First-principles data

Calculations on tetragonal CdInAlS4 in I-4, no. 82 with HSE06 yield a theoretical minimum direct band gap of 3.22 eV.

With HSE06, we obtain for trigonal Sr2GeO4 in P-3m1, no. 164 a theoretical minimum direct band gap of 4.46 eV and a theoretical band gap with SOC of 4.19 eV.

Calculations on SrTeS3 in Pna21 with HSE06 yield a theoretical minimum direct band gap of 2.22 eV.

With HSE06+D3, we obtain for K2PtTe2 in Immm a theoretical minimum direct band gap of 2.26 eV, a theoretical band gap with SOC of 1.34 eV, a volumetric mass density of 5.86 g/cm3 and an energy above the convex hull of competing phases of -49 meV per atom.

Calculations on triclinic CaSi7P10 in P1, no. 1 with HSE06 yield a theoretical minimum direct band gap of 1.70 eV.

With HSE06, we obtain for monoclinic CaGa2O4 in C2, no. 5 a theoretical minimum direct band gap of 4.56 eV.

Calculations on Th3P4-type Zr3N4 with HSE06 yield a theoretical minimum direct band gap of 1.56 eV. When Zr3N4 (I-43d) is measured, the band gap is 1.6 eV (cubic Th3P4 type, direct; spectroscopy combined with theory, soft X-ray spectroscopy).

With HSE06, we obtain for BaBe2P2 in I4/mmm a theoretical minimum direct band gap of 0.93 eV.

Calculations on CaC2-type SrC2 with HSE06 yield a theoretical minimum direct band gap of 3.80 eV.

With HSE06, we obtain for fluoborite (Mg3(BO3)F3) a theoretical minimum direct band gap of 7.61 eV.

Calculations on gamma-P3N5 in Imm2, no. 44 with HSE06 yield a theoretical minimum direct band gap of 4.82 eV.

With r2SCAN, we obtain for rhombohedral TiVO3 in R-3, no. 148 a theoretical minimum direct band gap of 0.78 eV.

With HSE06, we obtain for delafossite CuInO2 in R-3m a theoretical minimum direct band gap of 2.68 eV.

Calculations on tetragonal AgInSiSe4 in I-4, no. 82 with HSE06 yield a theoretical minimum direct band gap of 2.34 eV, a volumetric mass density of 5.12 g/cm3 and an energy above the convex hull of competing phases of 12 meV per atom.

Calculations on tetragonal Mn4OF6 in P42/nmc, no. 137 with r2SCAN+U yield a theoretical minimum direct band gap of 3.03 eV.

Calculations on orthorhombic NbVO4 in Pbcn, no. 60 with HSE06 yield a theoretical minimum direct band gap of 1.93 eV, a volumetric mass density of 5.38 g/cm3 and an energy above the convex hull of competing phases of 54 meV per atom.